At the r²SCAN level, KLaO2 in P63/mmc shows a lattice constant a of 3.706 Å, a lattice constant c of 12.55 Å, a density of 4.670 g/cm³ and a mean distance to the nearest neighbour of 2.563 Å. In experiments on KLaO2 (α-NaFeO2 type, R-3m), the density is 4.68 g/cm³ (powder, directly measured, not X-ray density).
According to r²SCAN, ZrTiN2 in P-6m2 has a lattice constant a of 3.066 Å, a lattice constant c of 5.300 Å, a density of 6.432 g/cm³, a mean distance to the nearest neighbour of 2.192 Å and a shortest distance from Ti to another atom of 2.172 Å.
According to r²SCAN, GaAl3N4 in Cm (-1.5% biaxial strain in the (001) plane) has a lattice constant a of 11.27 Å, a lattice constant b of 3.078 Å, a lattice constant c of 5.432 Å, a density of 4.111 g/cm³, a mean distance to the nearest neighbour of 1.880 Å and a shortest distance from Ga to its first shell of neighbours of 1.923 Å.
At the r²SCAN level, Ir2 Pd1 Ti3 in P4/mmm shows a lattice constant a of 2.899 Å, a lattice constant c of 10.77 Å, a density of 11.64 g/cm³ and a mean distance to the nearest neighbour of 2.705 Å.
At the r²SCAN level, As1 La2 Te1 in P4/mmm shows a lattice constant a of 4.491 Å, a lattice constant c of 6.340 Å, a density of 6.239 g/cm³ and a mean distance to the nearest neighbour of 3.170 Å.
At the r²SCAN level, Hf2N in P-3m1 shows a lattice constant a of 3.225 Å, a lattice constant c of 5.162 Å, a density of 13.25 g/cm³ and a mean distance to the nearest neighbour of 2.259 Å.
According to r²SCAN, K2 O6 Sn1 Te1 in R3 has a lattice constant a of 5.428 Å, a lattice constant c of 18.21 Å, a density of 4.509 g/cm³ and a mean distance to the nearest neighbour of 2.088 Å.
At the r²SCAN level, La2 Sc1 in Cmcm shows a lattice constant a of 11.33 Å, a lattice constant b of 6.191 Å, a lattice constant c of 5.684 Å, a density of 5.378 g/cm³ and a mean distance to the nearest neighbour of 3.404 Å.